Computed values

We ran PBEsol ΔSCF on r2SCAN+rVV10 geometries on a surface Ru atom (bonded to H, 6 Al and 4 Ru, and to 2 Si of the adsorbate; 0.2 Å above the adsorbate-free surface's top heavy atom) beside reacted trisilylamine (split into H4NSi3 (on Al and Ru) and 5 × H (on Ru)) on bare RuAl(110) (coverage 1.00 per nm²) (remark: its lab check passed, but had no case like this; its calibration, in a metal, may not carry over; other products may be lower) and found that its Ru 3d5/2 binding energy (referenced to the Fermi level, calibrated to one measured line) is 279.17 eV.

We ran RPBE ΔSCF on r2SCAN+rVV10 geometries on a surface Ru atom (bonded to H and 9 Ru, and to Si of the adsorbate; 0.1 Å above the adsorbate-free surface's top heavy atom) beside reacted SiHMe3 (split into C3H9Si (on Ru) and H (on Ru)) on clean (0001) surface of ruthenium (θ = 0.99 nm⁻²) (remark: its lab check passed, but had no case like this; other products may be lower) and found that its Ru 3d5/2 binding energy (referenced to the Fermi level, calibrated to one measured line) is 279.62 eV and its Ru 3d5/2 binding energy shift relative to the substrate peak is -0.38 eV.